Computed values

Formula, Space group, Method, Result
CaHF, "P-43m, #215", GGA-PBEsol, mean atomic volume 13 A^3/atom
Hg2PbSSe2, "P3m1, #156", HSE, D(E) averaged from about 0.2 eV below to about 0.2 eV above EF 0.092 states/eV per atom
Zn2Sc3AlO8 (zinc scandium aluminum oxide), "R-3m, #166", HSEsol, calculated minimum direct energy gap 4.931 eV
Ag5Cu2 intermetallic, "I4/mmm, #139", r²SCAN, incompressibility 114 GPa